Nb4InZnC2 (space group P-6m2, No. 187) by PBEsol → resistivity at 300 K 33.5 μΩ cm